Task: estimate the HSE12s result for AsSe2 (R-3m).
Answer: theoretical E_gap 0.0 eV

Q: What does DFT-r2SCAN give for Sr2AsBr (R-3m)?
A: The ΔE_f is -1.9 eV atom⁻¹.

Task: estimate the PBEsol+D3(BJ) result for InBi (P4/nmm).
Answer: theoretical E_gap 0.0 eV

Q: What does DFT-PBEsol give for RbMg3CdP3 (Pmm2) (remark: doubtful)?
A: The hole effective mass (harmonic mean over directions) is 0.862 m_0.

Task: estimate the DFT-r2SCAN result for SmIr3B (Pm-3m) ((001) plane strained biaxially by +0.75%).
Answer: magnetization M 1.0 μB per atom

Task: estimate the PET-OMat-S (machine-learned potential) result for MnFeB8 (P2/m).
Answer: volume per atom 7 Å³/atom

Task: estimate the DFT-r2SCAN result for NbIrGa5 (P4/mmm) (P = 15 GPa).
Answer: unit-cell parameter a 4.069 Å, lattice parameter c 6.323 Å, ρ 10.05 g/cm^3, ⟨d_NN⟩ 2.527 Å, minimum first-shell distance around Ga 2.453 Å and longest Ga–X distance (X = first-shell neighbor) 2.877 Å

Q: What does GFN1-xTB (tight binding) give for InGa4P2As3 (Imm2)?
A: The volume per atom is 24 Å³/atom.